Simulation summary

an extra K atom in amorphous Al3O3N, charge +1, mean over cells / DFT (r2SCAN) (remark: a learned potential made the glass) / distortion energy of the amorphous matrix at the saddle point for migration 3.47 eV
La_i in amorphous SiO2, q = +1, mean over supercells / DFT (r2SCAN) (remark: a learned potential made the glass; an electronic state is unsure; a saddle is unconfirmed) / distortion energy of the amorphous matrix at the saddle point for migration 7.45 eV